[PBEsol ΔSCF on r²SCAN+rVV10 geometries] low-cristobalite SiO2 (101) facet terminated by single silanols at 4.9/nm², surface O atom (bonded to Si, and to Mo of the adsorbate; 0.2 Å below the adsorbate-free surface's top heavy atom) beside the adsorbed product of the step O-MoCl4* + H2O → O-MoCl3(OH)* + HCl (earlier: MoCl5 binds at O-H and loses Cl as HCl), areal coverage of 0.61 per square nanometer (remark: its lab check passed, but had no case like this; the product may have lower forms): O 1s core ionization energy (relative to the vacuum level of the surface with no adsorbate, calibrated using one experimental peak) = 538.30 eV, O 1s CLS relative to the substrate component = 0.36 eV
[PBEsol ΔSCF on r²SCAN+rVV10 geometries] hydroxylated monoclinic ZrO2(-111), with 4.5 bridging OH per nm², surface O atom (bonded to 3 Zr, and to Mo of the adsorbate; 1.1 Å below the adsorbate-free surface's top heavy atom) beside the adsorbed product of the step O-H* + MoO2Cl2 → O-MoO2Cl* + HCl, coverage 0.75 per nm² (remark: its lab check passed, but had no case like this; the product may have lower forms): O 1s core ionization energy (relative to the vacuum level of the surface with no adsorbate, calibrated using one experimental peak) = 534.85 eV, O 1s CLS relative to the substrate component = 0.02 eV
[HSE06 ΔSCF on r²SCAN+rVV10 geometries] fluorinated m-HfO2(001) with 7.6 bridging F/nm², surface O atom (bonded to H and 2 Hf; 0.1 Å below the adsorbate-free surface's top heavy atom) beside reacted HF (split into F (on Hf) and H (on O)), areal coverage of 0.95 per square nanometer (remark: its lab check passed, but had no case like this; one of several forms of this termination; the surface is metastable, as it has a lower form; other products may be lower): O 1s core ionization energy (relative to the vacuum level of the surface with no adsorbate, calibrated using one experimental peak) = 538.16 eV, O 1s CLS relative to the substrate component = 1.68 eV
[HSE06 ΔSCF on r²SCAN+rVV10 geometries] amorphous InGaZnO4 with 6.9 OH groups/nm², surface O atom (bonded to Ga and In, and to In of the adsorbate; 0.5 Å below the adsorbate-free surface's top heavy atom) beside the adsorbed product of the step O-In(acac)2* + H2O → O-In(OH)(acac)* + Hacac (earlier: In(acac)3 binds at O-H and loses acac as Hacac), areal coverage of 0.86 per square nanometer (remark: its lab check passed, but had no case like this; one small patch, and a learned potential made the glass; the surface is metastable, as it has a lower form; the product may have lower forms): O 1s core ionization energy (relative to the vacuum level of the surface with no adsorbate, calibrated using one experimental peak) = 534.82 eV, O 1s CLS relative to the substrate component = 0.29 eV
[PBEsol ΔSCF on r²SCAN+rVV10 geometries] bare Rh(111), O atom (bonded to C, and to Rh of the surface; one of 3 alike) of intact adsorbed dicobalt hexacarbonyl tert-butylacetylene, coverage 1.01 per nm² (remark: its lab check passed, but had no case like this; at best metastable, as a reacted form is lower): O 1s BE (vs. EF, one-point calibration to experiment) = 530.92 eV
[PBEsol ΔSCF on r²SCAN+rVV10 geometries] hydroxylated alpha-phase Al2O3 (0001) with 15.3 × 10¹⁴ bridging OH groups per cm², surface O atom (bonded to 2 Al, and to Al of the adsorbate; level with the adsorbate-free surface's top heavy atom) beside the adsorbed product of the step O-H* + AlCl3 → O-AlCl2* + HCl, areal coverage of 0.73 per square nanometer (remark: its lab check passed, but had no case like this; the product may have lower forms): O 1s core ionization energy (relative to the vacuum level of the surface with no adsorbate, calibrated using one experimental peak) = 534.21 eV, O 1s CLS relative to the substrate component = -0.13 eV
[RPBE ΔSCF on r²SCAN+rVV10 geometries] clean Ru(0001), O atom (in C5H7CuO2; bonded to C, and to Ru of the surface) of the adsorbed product of the step Cu(acac)2 → Cu(acac)* + acac*, areal coverage of 0.99 per square nanometer (remark: its lab check passed, but had no case like this; the product may have lower forms): O 1s BE (vs. EF, one-point calibration to experiment) = 530.73 eV
[r²SCAN ΔSCF on r²SCAN+rVV10 geometries] GaN(0001), with OH on three in four of the top Ga atoms and H2O on the rest, surface O atom (bonded to H and Ga; accepting an H bond from O; 0.1 Å below the adsorbate-free surface's top heavy atom) beside the adsorbed product of the step O-H* + HfCl4 → O-HfCl3* + HCl, coverage 0.95 per nm² (remark: its lab check passed, but had no case like this; the slab has an unscreened polarization field; the surface is metastable, as it has a lower form; the slab's own field lowers the top's lines by roughly 0.2 eV against the substrate's; the product may have lower forms): O 1s core ionization energy (relative to the vacuum level of the surface with no adsorbate, calibrated using one experimental peak) = 536.08 eV